Computed values

With rev-vdW-DF2, we obtain for atomic O on the N-terminated ε-TaN(10-11) surface (weakest-bound O at 4.8 atoms/nm² (4/cell), most stable site, others still adsorbed) a height h of O above the top atoms of the bare surface of 0.15 angstrom, a nearest O–Ta separation of 2.03 angstrom, an interatomic distance between O and the closest other O of 2.42 angstrom, a nearest O–N separation of 2.43 angstrom, a nearest-neighbor O–O distance between this atom and the rest of the layer of 2.42 angstrom and an atoms-in-molecules (AIM) charge of oxygen of -1.12 e.